DFT results

PET-OMAD-S (machine-learned potential) gives trigonal CSiTaV (P$\bar{3}$m1, trigonal) a lowest q = 0 optical phonon frequency ν$_{opt}$ (minus sign if imaginary) of 104.7 1/cm. mBEEF gives orthorhombic AsO$_4$Rb$_2$Tl (Imm2, orthorhombic) a formation enthalpy of -1.70 eV/atom. PET-OMat-S+D3(BJ) (machine-learned potential) gives monoclinic ordered Hg$_{0.5}$Cd$_{0.5}$Se (Cm, monoclinic) (at a pressure of 4 GPa) (remark: without LO-TO splitting) a highest-frequency Γ mode without LO–TO splitting of 211 1/cm. DFT (LDA) gives trigonal Ge$_6$PbSi (P3m1, trigonal) an average DOS within approximately ±0.2 eV of the Fermi level of 0.157 states/eV per atom.